At the DFT-r2SCAN level, LaIr2Ga2 intermetallic (space group I4/mmm, No. 139) shows a shear modulus of 60.4 GPa, a tensile modulus of 157 GPa, a ν of 0.30, a density of 11.7 g/cm3, a K of 127 GPa and a universal elastic anisotropy index of 0.11.
At the DFT-r2SCAN level, europium nickel germanide (EuNiGe) (space group P2_1/c, No. 14) shows a Ge 4s electron count per atom (filled states) of 1.4, a germanium 4s band centre (filled states only, Fermi level at zero) of -8.89 eV, a Ge 4p electron count per atom (filled states) of 3.0 and a germanium 4p band centre (filled states only, Fermi level at zero) of -2.77 eV.